{"compound": "magnesium germanide Mg2Ge3", "space_group": "Pnnm", "method": "PBEsol", "formation energy [eV per atom]": 0.0}